Simulation summary

At the r²SCAN+rVV10 level, one Ar atom in non-crystalline La$_2$Si$_2$O$_7$ (static geometry at the minimum-energy site of one simulation cell, centre 1.57 Å from the closest atom of the guest-free glass, closest contact Ar···O = 3.03 Å) (remark: a learned potential made the glass; bonds of the glass change) shows a Bader charge of Ar of -0.02 e, a largest displacement of an atom of the glass of 2.11 Å, a strain energy of the glass of 0.69 eV and a strain energy that stays once the gas is removed of 0.59 eV.
At the r²SCAN+rVV10 level, one Ar atom in amorphous GeSe (at one cell's lowest site, centred 2.75 Å from the nearest atom of the undisturbed glass, closest contact Ar to Ge 3.24 Å, at rest) (remark: a learned potential made the glass) shows a Bader charge of Ar of -0.05 e, a largest displacement of an atom of the glass of 0.69 Å and a strain energy of the glass of 0.20 eV.
According to r2SCAN, $\mathrm{Ar_{i}}$ migration in Ta$_2$N (space group P$\bar{3}$1m, no. 162) (rate-limiting transition state for 3D diffusion, Ar with 4 Ta and 3 N neighbors) has a Bader charge of Ar of -0.33 e and a Bader volume of Ar of 12.8 Å³.